Calculated properties

* LaIrGaSn2 [P4/nmm], (112) surface: learned potential, on a structure that it relaxed and DFT didn't adsorption energy of C by a learned potential, which relaxed the structure 3.22 eV, adsorption energy of CH3 by a learned potential, which relaxed the structure 0.44 eV, adsorption energy of C less that of CH3 by a learned potential, which relaxed the structure 2.78 eV
* Ga2LiTe4 [P-3m1, #164]: r²SCAN net moment 0.0 μB per atom